Computed values

[r2SCAN] monoclinic Na₂PdO₃ (No. 12): m_e* = 1.70 m_e
[r2SCAN+rVV10] tetragonal Li₂HgSiTe₄ (No. 121): m_e* = 0.18 m_e
[HSE06] monoclinic K₂ScUTe₄ (No. 10): m_e* = 0.55 m_e
[r2SCAN] SrEuHf2O6 (Cmmm): m_e* = 0.49 m_e